First-principles data

RPBE run on aluminum on W sites in the tetragonal WSi2(110) / N-terminated TiN(111) coincidence interface, 1 solute per 0.71 nm², 4:9 surface unit cell match, twist angle 0.2°, TiN strain 1.2% and 0.4% (remark: the same calculation in r2SCAN missed its lab check; an idealized interface, with no sites tried inside the TiN; the fracture surfaces are metastable) finished: Rice-Wang change in the work of separation per solute atom (negative if embrittling) (solute on the TiN fracture surface) = -1.35 eV